Formula  Case  Functional  Remark  Result
non-crystalline In-Zn oxide of metal composition In:Zn = 5:1  In atom (bonded to 5 O; 2.85 Å from the defect) at an O vacancy holding one H (charge -1; as H on metal; the missing O was bonded to 4 In; nearest metals In at 1.7 Å, In at 2.4 Å, In at 2.4 Å, In at 2.8 Å and Zn at 3.4 Å)  HSE06 on r²SCAN geometries  such values missed their lab check, which had only other elements; a learned potential made the glass; metals trap two of the electrons, and in HSE06 such forms are almost never as stable as charge +1  QCC C_Q for In-115 -331 MHz
non-crystalline In-Zn oxide of metal composition In:Zn = 2:1  In atom (bonded to 5 O; 2.50 Å from the defect) at an O vacancy holding one H (charge +1; as H on metal; the missing O was bonded to 3 In; nearest metals In at 2.1 Å, In at 2.2 Å, In at 2.5 Å, Zn at 3.1 Å and Zn at 3.1 Å)  r2SCAN meta-GGA  such values missed their lab check, which had only other elements; a learned potential made the glass  QCC C_Q for In-115 205 MHz; electric field gradient asymmetry parameter 0.20